Simulation summary

gaseous ZnF(acac) (name: (acetylacetonato)fluorozinc) was studied in binary-encounter-Bethe (BEB) theory on G0W0 levels//ωB97X-D3(BJ) (remark: not checked against measurements), where its electron energy at the peak of the ionization cross section equals 94 eV. Within r²SCAN+rVV10, a single Co adatom on one layer of pseudomorphic Re on Ru(0001) (remark: the added element's arrangement is assumed) is found to have a distance to the nearest Re atom (at its lowest site) of 2.45 Å, a height above the clean surface's outermost atom (at its lowest site) of 1.88 Å, a Bader charge (at its lowest site) of 0.12 e, a magnitude of its Hirshfeld spin moment (at its lowest site) of 2.07 μB and an energy in the hcp hollow less that in the fcc hollow of -0.163 eV. The band of the symmetric N-H stretch of hydrogen-bonded NH2 bonded to Si (2 modes per cell) at the reacting site before the step N-H* + SiMe3(NMe2) → N-SiMe3* + HNMe2 on β-Si₃N₄(101̄0) with 4.5 NH₂/nm² and 4.5 NH/nm² (1.3 nm² supercell) was studied in rev-vdW-DF2 (remark: not checked against measurements), where its infrared intensity (per cell, field normal to the surface) equals 4.2 km/mol. Within collision theory for hard spheres 5 Å across, the gas-phase oxidative addition TaHCp2 + HCl → TaH2Cp2Cl (remark: not checked against measurements; no saddle was found, and the real rate may be far lower; needs a change of spin, so may be far slower; may be far slower at low pressure) is found to have a log10 of an upper bound on the rate constant in cm³ molecule⁻¹ s⁻¹ (100 °C, singlet path, high-pressure limit) of -9.4, a log10 of an upper bound on the rate constant in cm³ molecule⁻¹ s⁻¹ (200 °C, singlet path, high-pressure limit) of -9.4, a log10 of an upper bound on the rate constant in cm³ molecule⁻¹ s⁻¹ (300 °C, singlet path, high-pressure limit) of -9.3 and a log10 of an upper bound on the rate constant in cm³ molecule⁻¹ s⁻¹ (400 °C, singlet path, high-pressure limit) of -9.3. Within HISS, V_O + H near the interface of a-HfO₂ on a-Al₂O₃ (in the amorphous HfO₂, 0.9 Å away from interface 1) (remark: one site in one model; the defect moves or rebonds away from this site; a lower structure may be missing; the passivant doesn't stay bonded at the defect; includes a wider rearrangement of the stack; not checked against measurements) is found to have a binding energy (positive if bound) relative to a free H atom (charge +2 before and after) of 0.29 eV, a binding energy (positive if bound) relative to a free H atom (Fermi level at the VBM of amorphous HfO2) of 5.89 eV and a binding energy (positive if bound) relative to a free H atom (Fermi level at mid-gap of amorphous HfO2) of 2.71 eV. Within PBEsol on HSE06 geometries, the Ga–vacancy pair (Ga_Ge–V_Ge) in germanium (Ge) (at the measured lattice, charge -2, spin 1/2, about Cs symmetry, nucleus: Ge with 3 Ge at 2.49 to 2.52 Å, with the most spin, mean of 2 alike) (remark: probably depends on the cell's size; sensitive to the k-mesh) is found to have a net spin on the atom (in its Voronoi cell) of 0.114 electrons. Within ωB97X-D3(BJ), the TS of the protolysis NbI₅(g) + HN(CH₃)₂(g) → Nb(N(CH₃)₂)I4(g) + HI(g) (step 2 of 2 on the singlet surface) is found to have a Nb-I distance (bond that the reaction breaks) of 4.36 Å, a Nb-I Mayer bond order (bond that the reaction breaks) of 0.10, a H-N distance (bond that the reaction breaks) of 1.38 Å, a H-N Mayer bond order (bond that the reaction breaks) of 0.27, a Nb-N distance (bond that the reaction forms) of 2.06 Å and a Nb-N Mayer bond order (bond that the reaction forms) of 0.83. CH₃OH(a) → CH₃(a) + OH(a) at the Si-terminated Mo₅Si₃(110) surface was studied in RPBE//rev-vdW-DF2 (remark: not checked against measurements), where its reaction energy (each species adsorbed separately) equals -1.35 eV. the aqueous oxidation of the Si-Si bond of SiF3-SiH2SiH3 (a cluster model of silicon) by peracetic acid (3 further explicit waters, etchant at 1 mol/L, multistep oxidation) was studied in LC-ωPBE-D3(BJ)/SMD//B3LYP-D4 (remark: this method missed its lab check), where its Gibbs energy barrier at 25 °C (largest rise from the reactants or any minimum reached first) equals 63.0 kJ/mol and its log10 of the Eyring rate per bond in s⁻¹ (25 °C, 1 mol/L of etchant) equals 1.8. Within RPBE on rescaled r²SCAN geometries, a freestanding 0.65 nm (110) film of Ru₂Al₃ intermetallic (space group I4/mmm) (number of atomic layers N = 3) is found to have a density of states at the Fermi level of 0.582 states/(eV atom). the gas-phase dissociative ionization e⁻ + La(NCO)3 → La(NCO)2⁺ + NCO + 2 e⁻ was studied in B2GP-PLYP-D3(BJ)//ωB97X-D3(BJ) (remark: not checked against measurements), where its thermochemical threshold energy at 0 K equals 11.08 eV. The band of the symmetric Si-O stretch of O bonded to C and Si (the higher in wavenumber of 2 such; one mode per cell) at the reacting site after the step Si-H* + SiPh(OMe)3 → Si-SiPh(OMe)2* + MeOH on Si(100)-(2×1):H with one H bonded to each Si of every dimer (1.2 nm² supercell) was studied in r²SCAN+rVV10 (remark: the product may have lower forms), where its mean length of the stretching bonds equals 1.642 Å, its Cartesian force constant between the bond's two atoms (along the bond) equals 24.1 eV/Å² and its share of the named motion in the band equals 40 %. Within DD-PBE0 on HSE06 geometries, Cd incorporated on the Ge sublattice (Cd_Ge) in tetragonal germania (charge -1, spin 1/2, about D2h symmetry, nucleus: Ge with 6 O at 1.87 to 1.91 Å, 5.76 Å from the atom with the most spin, mean of 2 alike) is found to have a net spin on the atom (in its Voronoi cell) of 0.000 electrons. Within DD-PBE0 on HSE06 geometries, Zr on Y's site next to interstitial H in cubic Y2O3 (space group Ia-3) (charge -1, spin 1/2, on the Y site with 6 O at a mean 2.28 Å, about C1 symmetry, nucleus: O with 1 Zr at 2.15 Å and 3 Y at 2.26 to 2.36 Å, 2.15 Å from the atom with the most spin) is found to have an isotropic ¹⁷O hyperfine coupling a of -7.96 MHz, an axial ¹⁷O hyperfine coupling b (A∥ = a + 2b) of -3.94 MHz, a quadrupole coupling eQVzz/h of ¹⁷O of -0.79 MHz and a net spin on the atom (in its Voronoi cell) of 0.060 electrons. Within binary-encounter-Bethe (BEB) theory on G0W0 levels//ωB97X-D3(BJ), gaseous Ti(OtBu)3 (name: tris(tert-butoxo)titanium) (remark: not checked against measurements) is found to have a total electron-impact ionization cross section at 50 eV of 41.9 Å², a total electron-impact ionization cross section at 70 eV of 44.7 Å², a total electron-impact ionization cross section at 100 eV of 43.8 Å², a total electron-impact ionization cross section at 200 eV of 35.1 Å², a total electron-impact ionization cross section at 500 eV of 20.8 Å² and a total electron-impact ionization cross section at 1000 eV of 12.6 Å². An ordered monolayer of the phosphonic acid C12H24F3O3P (R-PO(OH)2 → RPO3H* + H*, R = 12,12,12-trifluorododecyl, H* on a surface anion) on pristine (101̄0) surface of wurtzite ZnO (areal density 2.98 nm⁻², 1-molecule supercell) was studied in optB88-vdW on rev-vdW-DF2 geometries (remark: this kind of calculation missed its lab check; such changes were mostly too negative), where its change in work function on coating (the step in the vacuum level, with no band bending) equals 0.09 eV. An O atom (neighbours Zn at 2.04 Å (which has 4 O), Zn at 2.10 Å (4 O), In at 2.15 Å (5 O), In at 2.16 Å (5 O); 3.14 Å from the defect) at an O vacancy with one H 2.0 Å away (charge 0; as H on metal; the missing O was bonded to 2 In and 2 Zn; the metals nearest to the vacant site are In at 2.1 Å, In at 2.2 Å, Zn at 2.2 Å, Zn at 2.4 Å and Zn at 3.4 Å) in amorphous In-Ga-Zn oxide (In:Ga:Zn = 2:1:1) was studied in r²SCAN (remark: not checked against measurements; a learned potential made the glass; it may ionize in a larger cell; this form is never the stable one in HSE06), where its isotropic ¹⁷O hyperfine coupling equals -60.0 MHz, its principal ¹⁷O hyperfine value (smallest in size) equals -52.3 MHz, its principal ¹⁷O hyperfine value (middle in size) equals -52.4 MHz and its principal ¹⁷O hyperfine value (largest in size) equals -75.4 MHz. An In atom (neighbours O at 2.08, 2.09, 2.14, 2.20 and 2.23 Å; nearest metal Zn at 2.92 Å; 2.09 Å from the defect) at an O vacancy with one H 2.6 Å away (charge 0; as H on metal; the missing O was bonded to 3 In; the metals nearest to the vacant site are In at 2.0 Å, In at 2.1 Å, In at 2.3 Å, Zn at 3.3 Å and Zn at 3.3 Å) in amorphous In-Zn oxide (In:Zn = 5:1) was studied in r²SCAN (remark: a learned potential made the glass; it may ionize in a larger cell; this form is never the stable one in HSE06), where its net s spin on the atom (in its PAW sphere) equals 0.006 electrons, its net p spin on the atom (in its PAW sphere) equals 0.005 electrons and its net d spin on the atom (in its PAW sphere) equals 0.004 electrons. Within rev-vdW-DF2, solid Rh(C10H16)(C5Me5) (C10H16 has SMILES CC1=C(C)C(C)C(C)=C1C) (Pbca molecular crystal, 8 f.u. per primitive cell) (remark: this method missed its lab check on differences between like compounds; this functional's sublimation energies depend on the pseudopotentials) is found to have a static sublimation energy (no vibrations) of 107.1 kJ/mol, a sublimation enthalpy at 298 K (estimated as the static energy minus 2RT) of 102.1 kJ/mol, an energy to separate the crystal into unrelaxed molecules of 110.0 kJ/mol and an energy change of a free molecule on relaxing from its shape in the crystal of -3.0 kJ/mol. the reaction Ir(C2H4)2(Cp)* → Ir(C2H4)(Cp)* + C2H4* on Ir(111) precovered with 5.6 CO per nm² (1.61 nm² cell) was studied in rev-vdW-DF2 (remark: this method missed its lab check on clean surfaces' barriers; DFT didn't follow the whole path; the clean surface's value is doubtful; it binds differently on the clean surface), where its energy of the transition state less that on the clean surface, both relative to the gas equals 0.27 eV. Ti incorporated on the Al sublattice (Ti_Al) in aluminum arsenide (AlAs) (minimum-energy configuration at every charge state) was studied in r²SCAN (remark: not checked against measurements), where its relaxation volume (charge -1, Fermi level at the valence band top) equals 8.3 Å³, its relaxation volume (charge -1, Fermi level at the conduction band bottom) equals 11.4 Å³, its slope of the formation energy with tensile biaxial strain in the (001) plane (charge -1, Fermi level at the valence band top) equals -41 meV/% and its slope of the formation energy with tensile strain under uniaxial stress along [110] (charge -1, Fermi level at the valence band top) equals -20 meV/%. Within rev-vdW-DF2, Cl-precovered Mo(321) (7.2 Cl per nm²) with adsorbed Al(CH₃)₃ (1.11 nm² surface supercell) (remark: an adsorbed state may be short-lived) is found to have a shortest bond from adsorbate Al to surface Mo of 2.85 Å, a shortest bond from adsorbate C to surface Mo of 2.37 Å, a shortest bond from adsorbate H to surface Mo of 2.12 Å and a longest Al-C bond length within the adsorbate of 2.10 Å. a 4-atom Al cluster on bare C54-TiSi₂(001) (minimum-energy configuration found, non-reacted with the surface) was studied in r²SCAN+rVV10 (remark: this method missed its lab check; the thin slab distorts; the surface is metastable, as it has a lower form), where its energy per atom relative to the bulk metal equals -0.04 eV, its binding energy per atom against free atoms (positive if bound) equals 3.78 eV and its energy to split into adsorbed clusters of 2 and 2 atoms equals 0.37 eV. Interstitial hydrogen paired with off-centre substitutional oxygen on the nickel site in nickel monoaluminide (NiAl) (space group Pm3̄m) (CsCl prototype, 108-site cell, d = 4.10 Å, non-overlapping host neighbour shells, H neighbours: 2 Ni, O neighbours: 4 Al + 1 Ni) was studied in r²SCAN (remark: not checked against measurements; the lone H has another site of nearly the same energy; may include binding to the vacancy beside O), where its binding energy (positive if they attract) equals 0.026 eV.